DFT results

The band of the bend of OH bonded to Si (the lower in wavenumber of 2 such; one mode per cell) at the reacting site after the step O-H* + SiMe2(NMe2)2 → O-SiMe2(NMe2)* + HNMe2 on α-cristobalite SiO2(101) with 4.9 single silanols per nm² (1.6 nm² cell) was studied in r2SCAN+rVV10 (remark: such values missed their lab check in r2SCAN+rVV10; the product may have lower forms), where its harmonic wavenumber equals 1045 cm-1 and its harmonic wavenumber with D in place of H equals 795 cm-1.